First-principles data

MgZnO₂ in R3̄m, F(O) center | hybrid DFT (HSE06) | (1+/0) CTL above the VBM: 4.45 eV | (1+/0) CTL below the CBM: 0.02 eV
BaMgTe₂ in Pnma, Teᵢ center | hybrid DFT (HSE06) (remark: further charges may be stable) | (0/2−) CTL above the VBM: 1.65 eV | (0/2−) CTL below the CBM: 0.30 eV
calcium orthovanadate (Ca₃V₂O₈) in C2/m, (001) surface, outermost layer Ca, subsurface 3 O, from the bulk band edges | DFT (r2SCAN) | conduction band minimum below the vacuum level: 0.68 eV
MgGeN2 in Cm, Al on Ge's site, site 2a at 0.75 0 0.27 | r²SCAN with HSE06 band edges (remark: further charges may be stable) | number of singly occupied orbitals in the 0 charge state: 1 | number of singly occupied orbitals in the -1 charge state: 0.00
Ca₁₄Si₁₉ in R3̄c, neutral Vac(Ca) center, 6b site (0, 0, 0), under Ca-rich conditions | DFT (r2SCAN) | E_form: 1.92 eV
Ag₁₀Si₄O₁₃ in P1̄, Sr(Ag) center, Wyckoff site 2i, x = 0.21, y = 0.17, z = 0.56 | hybrid DFT (HSE06) | (1+/0) CTL above the VBM: 1.58 eV | (1+/0) CTL below the CBM: 0.05 eV
CaZrV₂O₈ in I4̄m2, F(O) center, Wyckoff site 8i, x = 0.32, y = 0, z = 0.06 | hybrid DFT (HSE06) (remark: further charges may be stable) | (1+/0) CTL above the VBM: 3.11 eV | (1+/0) CTL below the CBM: 0.87 eV
Zn₂Ti₃O₈(210) surface in P4₃32, outermost layer O (out of TiO), subsurface O, Zn, TiO₃, Ti (out of TiO) and 3 O | DFT (r2SCAN) | surface energy per unit area: 1.11 J/m^2
SrNb2O6 in P21/c, Li on Sr's site | r²SCAN with HSE06 band edges | (3+/2+) CTL above the VBM: 1.08 eV | (3+/2+) CTL below the CBM: 3.45 eV
2H-molybdenum disulfide in P6₃/mmc, Re(Mo)–Vac(S) complex | hybrid DFT (HSE06) (remark: the donor level of Re_Mo is probably too deep) | binding energy (E_F at the VBM, energy cost of separating the pair): 0.07 eV | binding energy (E_F at midgap, energy cost of separating the pair): 0.66 eV | binding energy (E_F at the CBM, energy cost of separating the pair): 0.91 eV | binding energy (neutral pair from neutral constituents, energy cost of separating the pair): 0.95 eV
wurtzite indium phosphide, Pᵢ center | r²SCAN+rVV10 with HSE06 band edges (remark: further charges may be stable) | number of singly occupied orbitals in the +3 charge state: 0.00 | number of singly occupied orbitals in the +1 charge state: 0.00 | number of singly occupied orbitals in the 0 charge state: 1 | number of singly occupied orbitals in the -1 charge state: 0.00
monoclinic Sr₂CaWO₆(101̄) surface, outermost layer O, subsurface O | DFT (r2SCAN) | surface energy per unit area: 1.24 J/m^2